{"compound": "MnP2O6", "space_group": "P-31m", "system": "F substituting for O, 1 in 18", "method": "GGA-PBEsol", "total spin moment per cell [μ_B]": 14.03, "maximum atom-resolved spin moment [μ_B]": 4.320}